Computed values

a mean-field microkinetic model on optB88-vdW//rev-vdW-DF2 (worse than guessing on published processes) run on Rh-on-Rh(111) thermal ALD (Rh(C5H4Et)(cod) → CH3CH(CH3)OH), doses: 10 Pa for 2 s then 100 Pa for 10 s, with 5 s purges, cod: 1,5-cyclooctadiene (remark: this model missed its lab check; the model has no sink for the precursor's carbon, so any that stays limits growth; no growth of Rh, with solid C favoured; that may be false, as this functional puts deposition too far uphill) finished: net growth per cycle of rhodium at a deposition temperature of 100 °C = 0.00 atoms/nm², net growth per cycle of rhodium at a deposition temperature of 200 °C = 0.00 atoms/nm², net growth per cycle of rhodium at a deposition temperature of 300 °C = 0.00 atoms/nm², net growth per cycle of rhodium at a deposition temperature of 400 °C = 0.00 atoms/nm²